r2SCAN+rVV10 run on P63/mmc Zr2N2S(0001) on P-3m1 SrZn2P2(0001) finished: work of interfacial separation = 0.61 J/m2, shortest nearest-neighbour distance across the interface = 2.24 Å, dipole potential step across the interface = -0.33 eV
r2SCAN with HSE06 band edges run on MoRh₃/AlGaN₂(101̄0) Schottky contact (remark: this method failed its lab check) finished: n-type barrier height = 2.20 eV, p-type barrier height = 1.99 eV
DFT (r2SCAN) run on Lu on AlP(001) finished: interface energy E_int = -1.35 J/m2
DFT (r2SCAN) run on P substituting for Ge or Si at the C49-TiSi₂(010)/Si₀.₅Ge₀.₅(001) interface, impurity sheet density 1.62×10¹⁴ cm⁻² (remark: an idealized interface; this method failed its lab check) finished: n-type Schottky barrier ΦBn = 0.46 eV, p-type SBH = 0.13 eV
r2SCAN+rVV10 with HSE06 band edges run on zinc-blende ZnTe(100)/cubic CdSe(100) interface, lattice match 3 (remark: this method missed its lab check) finished: barrier height for electrons going from CdSe to ZnTe = 1.46 eV; vs experimental value: the interface of ZnTe with CdSe: conduction band offset 1.35 eV (ZnTe's edge is the higher, film)
HSE06 + spin-orbit coupling run on GaSb/Al₀.₉₃₇₅Ga₀.₀₆₂₅As₀.₂₅Sb₀.₇₅ heterojunction, strained to GaSb (001) finished: barrier height for electrons going from GaSb to Al₀.₉₃₇₅Ga₀.₀₆₂₅As₀.₂₅Sb₀.₇₅ = 0.269 eV, barrier height for holes going from GaSb to Al₀.₉₃₇₅Ga₀.₀₆₂₅As₀.₂₅Sb₀.₇₅ = 0.513 eV, computed energy gap of GaSb = 0.589 eV, computed energy gap of Al₀.₉₃₇₅Ga₀.₀₆₂₅As₀.₂₅Sb₀.₇₅ = 1.371 eV
r2SCAN+rVV10 run on body-centered tetragonal In(101) on palmierite-type Sr₃V₂O₈(0001) (remark: this method failed a lab check: work of separation) finished: work of interfacial separation = 0.49 J/m2
DFT (r2SCAN) run on NiGe/3C-SiC(001) Schottky contact finished: interface energy E_int = 1.61 J/m2